KNaYF5 in C2/c by HSE06 -> calculated Eg^dir 8.45 eV, calculated energy gap including spin-orbit interaction 8.45 eV
orthorhombic GaNa2KO3 in Pnma by HSE06 -> calculated Eg^dir 4.31 eV, calculated energy gap including spin-orbit interaction 4.31 eV
tetragonal MnBa2Ge2O7 in P-42_1m by HSE06 -> calculated Eg^dir 3.61 eV
Rb3Ru2O6 in R3 by HSE06 -> calculated Eg^dir 1.58 eV
YbBiCl6 in C2 by HSE06 -> calculated Eg^dir 2.87 eV
rhombohedral NpSr3O6 in R-3 by HSE06 -> calculated Eg^dir 4.41 eV
Fr3ICl2 in P-3m1 by HSE06 -> calculated Eg^dir 4.54 eV, calculated energy gap including spin-orbit interaction 4.20 eV, calculated Eg^dir (with SOC) 4.20 eV
monoclinic TiCl3 in C2/m by HSE06 -> calculated Eg^dir 2.66 eV
monoclinic SmPm5N6 in C2/m by HSE06 (remark: 4f levels left out) -> calculated Eg^dir 0.80 eV
monoclinic Mo2YCaO6 in Pm by HSE06 -> calculated Eg^dir 1.47 eV
lepidocrocite (FeO2H) in Cmc2_1 by r2SCAN+U+rVV10 -> calculated Eg^dir 2.35 eV
rhombohedral PuCsTe2 in R-3m by HSE06 -> calculated Eg^dir 1.95 eV
monoclinic MoAg2O5 in C2/c by HSE06 -> calculated Eg^dir 1.01 eV
monoclinic GaTlBr4 in P2_1/c by r2SCAN+rVV10 -> calculated Eg^dir 4.01 eV, calculated energy gap including spin-orbit interaction 3.80 eV
Rb(HF)(H2PO4) in Pna21 by r2SCAN -> calculated Eg^dir 6.59 eV
orthorhombic PaSc2IO8 in Cmmm by HSE06 -> calculated Eg^dir 3.68 eV, calculated energy gap including spin-orbit interaction 2.99 eV, calculated Eg^dir (with SOC) 3.26 eV
monoclinic InKRb2Cl6 in P2_1/c by r2SCAN+rVV10 -> calculated Eg^dir 4.56 eV
trigonal Mg5CaSb4 in P-3m1 by HSE06 -> calculated Eg^dir 1.89 eV, calculated energy gap including spin-orbit interaction 0.67 eV, calculated Eg^dir (with SOC) 1.74 eV
orthorhombic Ga4PbCaO8 in Imm2 by HSE06 -> calculated Eg^dir 4.80 eV, calculated energy gap including spin-orbit interaction 4.40 eV, calculated Eg^dir (with SOC) 4.46 eV
monoclinic RhCs3Br6 in C2/m by HSE06 -> calculated Eg^dir 3.19 eV, calculated energy gap including spin-orbit interaction 3.08 eV
monoclinic C10H6Cl2N2O2 in P2_1/c by r2SCAN+rVV10 -> calculated Eg^dir 3.26 eV
RbCo2ScCl8 in C2/m by HSE06 -> calculated Eg^dir 4.24 eV
Bi2ZnVO6 in Cm by HSE06 -> calculated Eg^dir 2.70 eV, calculated energy gap including spin-orbit interaction 2.27 eV
monoclinic Ba3Ge2As4 in C2/c by r2SCAN+rVV10 -> calculated Eg^dir 0.86 eV
monoclinic WLaBO6 in P2_1 by HSE06 -> calculated Eg^dir 5.79 eV, calculated energy gap including spin-orbit interaction 5.43 eV, calculated Eg^dir (with SOC) 5.76 eV
monoclinic ReTlO4 by HSE06 -> calculated Eg^dir 4.25 eV, calculated energy gap including spin-orbit interaction 4.17 eV, calculated Eg^dir (with SOC) 4.17 eV
saltonseaite (MnNaK3Cl6) in R-3c by HSE06 -> calculated Eg^dir 5.67 eV
trigonal Mn2CeBa3O9 in P-3m1 by HSE06 -> calculated Eg^dir 2.98 eV
Rb2ZrSeS2 in Cmcm by HSE06 -> calculated Eg^dir 2.39 eV, calculated energy gap including spin-orbit interaction 2.38 eV
monoclinic C10H6Br4Cl2CuN2 in C2/c by HSE06 -> calculated Eg^dir 2.95 eV
monoclinic PdBr3 in C2/c by HSE06 -> calculated Eg^dir 1.18 eV, calculated energy gap including spin-orbit interaction 1.02 eV
monoclinic W2AcYN6 in C2/c by HSE06 -> calculated Eg^dir 3.50 eV, calculated energy gap including spin-orbit interaction 3.31 eV, calculated Eg^dir (with SOC) 3.47 eV